Calculated properties

At the SevenNet-l3i5 (machine-learned potential) level, Mo<sub>3</sub>TlTe<sub>3</sub> (P6<sub>3</sub>/m, #176) (-1.5% equibiaxial strain in (10-10), other strain components zero) shows a strain energy of 3.932 meV per atom and a ⟨σ<sub>∥</sub>⟩ (tension positive) of -1.617 GPa.
At the GGA-PBEsol level, In3GaN4 (Cm) (+2.4% biaxial strain in the (100) plane) shows a strain energy of 13.18 meV per atom and a ⟨σ<sub>∥</sub>⟩ (tension positive) of 6.045 GPa.